When a Mo_In center in non-crystalline InGaZnO4 is calculated with HSE06 hybrid DFT (remark: this method failed its lab check; a learned potential made the glass; often metastable), the standard deviation of the (+2/+1) charge transition level above the VBM across sites is 0.46 eV, the standard deviation of the (+1/0) charge transition level above the VBM across sites is 0.29 eV and the standard deviation of the (+2/0) charge transition level above the VBM across sites is 0.31 eV. We ran HSE06 hybrid DFT on the point defect Co_Al in Al50N50 glass (remark: this method failed its lab check in oxides; a learned potential made the glass; often metastable) and found that its standard deviation of the (-1/-2) charge transition level above the VBM across sites is 0.43 eV. We ran HSE06 hybrid DFT on the point defect Cu_i in O63.64La18.18Si18.18 glass (remark: this method failed its lab check; a learned potential made the glass) and found that its standard deviation of the (+2/+1) charge transition level above the VBM across sites is 0.38 eV, its standard deviation of the (+1/0) charge transition level above the VBM across sites is 0.22 eV, its standard deviation of the (0/-1) charge transition level above the VBM across sites is 0.44 eV and its standard deviation of the (+1/-1) charge transition level above the VBM across sites is 0.24 eV. We ran HSE06 hybrid DFT on the point defect Ni_i in O60La40 glass (remark: this method failed its lab check; a learned potential made the glass) and found that its standard deviation of the (+3/+2) charge transition level above the VBM across sites is 0.10 eV, its standard deviation of the (+2/+1) charge transition level above the VBM across sites is 0.29 eV and its standard deviation of the (+1/0) charge transition level above the VBM across sites is 0.16 eV. When the point defect Ca_i in O66.67Hf33.33 glass is calculated with HSE06 hybrid DFT (remark: this method failed its lab check; a learned potential made the glass; the carrier often lies away from the defect), the standard deviation of the (+2/0) charge transition level above the VBM across sites is 0.13 eV. When the point defect Cr_Mg in O57.14Al28.57Mg14.29 glass is calculated with HSE06 hybrid DFT (remark: this method failed its lab check; a learned potential made the glass), the standard deviation of the (+2/+1) charge transition level above the VBM across sites is 0.47 eV, the standard deviation of the (+1/0) charge transition level above the VBM across sites is 0.54 eV and the standard deviation of the (+3/+1) charge transition level above the VBM across sites is 0.17 eV. When the point defect Co_Zr in O66.67Zr33.33 glass is calculated with HSE06 hybrid DFT (remark: this method failed its lab check; a learned potential made the glass), the standard deviation of the (-1/-2) charge transition level above the VBM across sites is 0.18 eV and the standard deviation of the (-2/-3) charge transition level above the VBM across sites is 0.30 eV.